r²SCAN-D4//rev-vdW-DF2 predicts that gaseous GaBr3 in the saturated vapor over solid Ga2Br6 (molecular crystal, space group P21/c, 2 formula units per primitive cell) (remark: the same calculation in rev-vdW-DF2 missed its lab check on differences between like compounds; melting and decomposition are ignored; a very soft mode may overstate the entropy and pressure) has a mole fraction at the temperature giving a vapor pressure of 1 Torr of 0.022.

ωB97M-V//ωB97X-D3(BJ) predicts that the gas-phase dissociative ionization e⁻ + Mo(CO)2(PMe3) → Mo(CO)2 + PMe3⁺ + 2 e⁻ (remark: not checked against measurements; a ground state's spin is unsure) has a thermochemical threshold Eth(0 K) of 10.08 eV.